Computed values

Q: What does r²SCAN+D3(BJ) give for Hf2SnS3Se3 (P3m1) ((0001) plane strained biaxially by +3%)?
A: The relative change in the (0001) interplanar spacing is -1.719 %.

Q: What does DFT (r2SCAN) give for Li3SbTe4 (I-42m)?
A: The heat of formation is -0.6 eV per atom.

Task: estimate the SCAN result for HfCuSn (F-43m) (in the unit cell of HfIrSn).
Answer: D(E) averaged from about 0.2 eV below to about 0.2 eV above E_F 0.500 states/eV per atom and mean carrier speed at the Fermi energy 5.759 10⁵ m/s

Q: What does HISS give for RuPdGa2 (Fm-3m)?
A: The D(E) averaged from about 0.2 eV below to about 0.2 eV above E_F is 0.300 states/eV per atom, the mean carrier speed at the Fermi energy is 6.094 10⁵ m/s, the G_H is 71.94 GPa, the E_Hill is 193.4 GPa, the elastic stiffness coefficient c11 is 281.2 GPa and the elastic stiffness coefficient c12 is 169.5 GPa.

Task: estimate the SOGGA result for V3ReW2P6 (P-31m).
Answer: heat of formation -0.7 eV per atom

Task: estimate the DFT (r2SCAN) result for Mn2NiPt9 (P-3m1).
Answer: heat of formation -0.4 eV per atom

Q: What does hybrid DFT (HSE06) give for LiCaRuGa3 (R3m)?
A: The D(E) averaged from about 0.4 eV below to about 0.4 eV above E_F is 0.401 states/eV per atom and the energy relative to the composition-weighted average of Ca2RuGa3 and Li2RuGa3 in their R-3m forms is 2.834 meV per atom.

Q: What does DFT (r2SCAN) give for PbSnSSe (P2/m) (under uniaxial strain of -0.5% in the [100] direction)?
A: The lowest zone-center optical phonon frequency (negative if imaginary) is -83.58 cm-1.

Task: estimate the PBEsol+U result for BaLaTi2O5 (P4/mmm).
Answer: D(E) averaged from about 0.2 eV below to about 0.2 eV above E_F 0.365 states/eV per atom

Task: estimate the DFT (PBEsol) result for Nb5W (Cmmm) (remark: without LO-TO splitting).
Answer: highest optical phonon frequency at Γ 232 cm-1

Q: What does WC give for MgCdZn2S4 (P-42m)?
A: The theoretical electronic band gap is 1.9 eV.

Task: estimate the hybrid DFT (HSE06) result for ordered Nb2W0.5Mo0.5 (P-3m1).
Answer: D(E) averaged from about 0.2 eV below to about 0.2 eV above E_F 0.742 states/eV per atom